Computed values

wurtzite ZnO(0001) capacitor with Mo-terminated MoN(0001) electrodes under short-circuit boundary conditions, 8 cation planes thick, NiAs-type MoN strained to fit the film, single domain, at the interface that the polarization points toward | r2SCAN+rVV10 (remark: not checked against measurements; an interface reacted; the film reconstructed here) | film–electrode spacing, measured from the outermost cations to the first electrode plane 2.23 angstrom | rumpling of the electrode's first atomic plane 0.04 angstrom | QTAIM charge per unit area on the closer half of the electrode 3.80 e/nm² | average net charge on the film's outermost oxygen atoms from Bader analysis -1.20 e | largest outward offset of the film's O from its terminal cation layer 0.70 angstrom
A-type La$_{2}$O$_{3}$, vanadium at the La position, charge +1, spin 1/2, about Cs symmetry, nucleus: O with 1 V at 1.83 Å and 3 La at 2.41 Å, 1.83 Å from the atom with the most spin | HSE06 | ¹⁷O isotropic hyperfine coupling constant -0.03 MHz | anisotropic part b of the ¹⁷O hyperfine interaction (A∥ = a$_{iso}$ + 2b) -9.07 MHz | ¹⁷O C$_{Q}$ -2.63 MHz | EFG asymmetry parameter η 0.80 | net spin within the atom's Voronoi cell 0.034 electrons | p-orbital spin population in the atom's PAW sphere 0.020 electrons